Calculations on CuPd6V2 [Fmmm] with r2SCAN yield a plasma frequency of 2.48 eV, a rms Fermi velocity of 2.34 ×10⁵ m/s, a resistivity times mean free path of 21.0 ×10⁻¹⁶ Ω m², a lowest plasma frequency of 2.44 eV, a highest plasma frequency of 2.56 eV and a resistivity times mean free path along best axis of 19.1 ×10⁻¹⁶ Ω m².
Calculations on Ga6RhRu5 [Immm] with r2SCAN yield a plasma frequency of 5.78 eV, a rms Fermi velocity of 4.58 ×10⁵ m/s, a resistivity times mean free path of 8.29 ×10⁻¹⁶ Ω m², a lowest plasma frequency of 5.40 eV, a highest plasma frequency of 6.08 eV and a resistivity times mean free path along best axis of 7.81 ×10⁻¹⁶ Ω m².
Calculations on NdNi9Si2 [I4_1/amd] with r2SCAN yield a plasma frequency of 2.81 eV, a rms Fermi velocity of 2.54 ×10⁵ m/s, a resistivity times mean free path of 17.9 ×10⁻¹⁶ Ω m², a lowest plasma frequency of 2.24 eV, a highest plasma frequency of 3.69 eV and a resistivity times mean free path along best axis of 11.4 ×10⁻¹⁶ Ω m².
Calculations on AlV2W6 [C2/m] with r2SCAN yield a plasma frequency of 3.22 eV, a rms Fermi velocity of 3.02 ×10⁵ m/s, a resistivity times mean free path of 15.4 ×10⁻¹⁶ Ω m², a lowest plasma frequency of 2.87 eV, a highest plasma frequency of 3.39 eV and a resistivity times mean free path along best axis of 13.3 ×10⁻¹⁶ Ω m².
With r2SCAN, we obtain for AsPd6Sb2 [P-62m] a plasma frequency of 4.93 eV, a rms Fermi velocity of 4.83 ×10⁵ m/s, a resistivity times mean free path of 12.0 ×10⁻¹⁶ Ω m², a lowest plasma frequency of 4.39 eV, a highest plasma frequency of 5.18 eV and a resistivity times mean free path along best axis of 11.2 ×10⁻¹⁶ Ω m².
Calculations on DyHg3 [P6_3/mmc] with r2SCAN yield a plasma frequency of 5.15 eV, a rms Fermi velocity of 7.31 ×10⁵ m/s, a resistivity times mean free path of 14.2 ×10⁻¹⁶ Ω m², a lowest plasma frequency of 4.93 eV, a highest plasma frequency of 5.26 eV and a resistivity times mean free path along best axis of 13.7 ×10⁻¹⁶ Ω m².
With r2SCAN, we obtain for GaSn2Y6 [P-62m] a plasma frequency of 2.03 eV, a rms Fermi velocity of 3.25 ×10⁵ m/s, a resistivity times mean free path of 41.0 ×10⁻¹⁶ Ω m², a lowest plasma frequency of 1.42 eV, a highest plasma frequency of 2.89 eV and a resistivity times mean free path along best axis of 20.4 ×10⁻¹⁶ Ω m².
With r2SCAN+rVV10, we obtain for Ga3SeTe4Y8 [R-3m] a plasma frequency of 1.92 eV, a rms Fermi velocity of 2.93 ×10⁵ m/s, a resistivity times mean free path of 42.4 ×10⁻¹⁶ Ω m², a lowest plasma frequency of 1.66 eV, a highest plasma frequency of 2.03 eV and a resistivity times mean free path along best axis of 36.5 ×10⁻¹⁶ Ω m².
Calculations on Ga6La2Mn [Fm-3m] with r2SCAN yield a plasma frequency of 4.19 eV, a rms Fermi velocity of 6.36 ×10⁵ m/s, a resistivity times mean free path of 19.2 ×10⁻¹⁶ Ω m² and a spin polarisation of current of -8 %.
Calculations on CoLaPdSi2 [I-4m2] with r2SCAN yield a plasma frequency of 3.30 eV, a rms Fermi velocity of 4.32 ×10⁵ m/s, a resistivity times mean free path of 20.3 ×10⁻¹⁶ Ω m², a lowest plasma frequency of 2.82 eV, a highest plasma frequency of 4.09 eV and a resistivity times mean free path along best axis of 13.7 ×10⁻¹⁶ Ω m².
Calculations on AlSb3Zr5 [P6_3/mcm] with r2SCAN yield a plasma frequency of 2.27 eV, a rms Fermi velocity of 2.98 ×10⁵ m/s, a resistivity times mean free path of 32.1 ×10⁻¹⁶ Ω m², a lowest plasma frequency of 2.12 eV, a highest plasma frequency of 2.53 eV and a resistivity times mean free path along best axis of 28.9 ×10⁻¹⁶ Ω m².
With r2SCAN, we obtain for CrNi3P4 [Pm] a plasma frequency of 2.69 eV, a rms Fermi velocity of 3.13 ×10⁵ m/s, a resistivity times mean free path of 23.2 ×10⁻¹⁶ Ω m², a lowest plasma frequency of 2.08 eV, a highest plasma frequency of 3.21 eV and a resistivity times mean free path along best axis of 17.3 ×10⁻¹⁶ Ω m².